DFT results

* trigonal Zr10Ga6N (space group P-31m, #162): DFT (r2SCAN) superconducting gap parameter Δ 1.1 meV, relative variation of the superconducting energy gap Δ 41 %, London length λ_L 110 nm, coherence length in the superconducting state 23 nm, electronic specific heat coefficient γ including electron-phonon enhancement 68 mJ/(K² mol of formula units), N(E_F) for both spins 0.90 per eV per atom